Simulation summary

crystal; space group; system; method; remark; result
tetragonal Ba3In2O5Cl2(001); I4/mmm; Cl-terminated, with Ba beneath; DFT (r2SCAN); -; mean of the two principal surface stresses (tension positive) 0.4 N/m
bixbyite In2O3; Ia-3; Si–H complex (Si(In)–H(i)); hybrid DFT (HSE06); -; association energy ((Si(In)-H(i))[2+] from Si(In)[+] + H(i)[+], positive = bound) 0.30 eV
SrPt2Ge2; P4/nmm; (100) surface, ending in SrPt2Ge2 over SrPt2Ge2; DFT (r2SCAN); -; "outward relaxation of surface Sr atoms relative to the slab center -0.01 Å; outward relaxation of surface Ge atoms relative to the slab center 0.10 Å"
monoclinic Sm3Si2O6Cl5; C2/m; neutral missing Sm atom (VSm), site 8j at 0.17 0.25 0.67, Sm-rich; DFT (r2SCAN); -; "E_f (unrelaxed) 15.93 eV; change in net magnetisation with 4f moments omitted 1 μB"
Sb2(SO4)3; P21/c; N on O's site, site 4e at 0.16 0.56 0.4; r²SCAN with HSE06 band edges; -; "(0/+) CTL above the VBM 1.20 eV; (0/+) CTL below the CBM 4.38 eV; (−/0) CTL above the VBM 1.30 eV; (−/0) CTL below the CBM 4.28 eV"
orthorhombic ordered Ga0.25Al0.75N; Pmn21; substitutional Mg on the Al site (MgAl), site 4b at 0.25 0.33 0.5, in the growth that favours it most; r²SCAN with HSE06 band edges; further charges may be stable; E_form (EF at midgap) 0.66 eV
monoclinic Sb2S3; P21/m; -; r²SCAN+rVV10; -; "monolayer thickness between outermost atomic centers 2.95 Å; centre-to-centre layer separation in the crystal 5.54 Å; shortest interlayer contact 3.21 Å"
β-Ga2O3; C2/m; Be on Ga's site next to Fe on Ga's site; hybrid DFT (HSE06); -; "association energy (Fermi level at the host's own trapped hole's level, positive = bound) 0.06 eV; association energy (EF = Ev + Eg/2, positive = bound) 0.06 eV; association energy (n-type limit, EF = Ec, positive = bound) -0.30 eV; association energy (neutral defects, positive = bound) 0.17 eV"
HfO2; -; Sn(i) diffusion, monoclinic, q = 0; CCSD(T) embedded in RPA+; this method missed its lab check; migration barrier along [1 0 1] 2.30 eV
β-Si3N4; -; C–O complex (C(Si)–O(i)); hybrid DFT (HSE06); "C_Si–O_i(0) can rearrange into a lower defect; C_Si–O_i can rearrange into a lower defect"; association energy (neutral defects, positive = bound) 1.55 eV
beta-Nb2C; -; neutral missing C atom (VC), site 1a at 0 0 0, C-rich; DFT (r2SCAN); -; "E_f (unrelaxed) 2.80 eV; ΔM_tot 0.0 μB"
tetragonal ScFe4Al8(110); I4/mmm; terminated by a half layer of Fe, with 2 Al beneath; DFT (r2SCAN); -; surface energy σ 2.06 J/m2
orthorhombic CsNbB2O6(110); Pmn21; terminated by a half layer of O, with B, a half layer of O and O beneath; DFT (r2SCAN); -; "filled surface-state position with respect to the VB maximum 0.74 eV; mean of the two principal surface stresses (tension positive) -0.1 N/m"
tetragonal Ag3SiSe4(101); I-42m; Se-terminated, with Ag beneath and, on the other side, Ag-terminated, with Se beneath; r²SCAN+rVV10; -; "averaged surface energy E_surf 0.41 J/m2; average tensile surface stress (τ11 + τ22)/2 -0.1 N/m"
orthorhombic CsCoCl3·2H2O(100); Pcca; H-terminated, with Cl beneath, from the bulk band edges; r²SCAN+U; -; CBM depth below vacuum 3.28 eV
C14 ErMg2(10-11); -; terminated by a half layer of Mg, with 2 Mg beneath; DFT (r2SCAN); -; outward relaxation of surface Mg atoms relative to the slab center -0.29 Å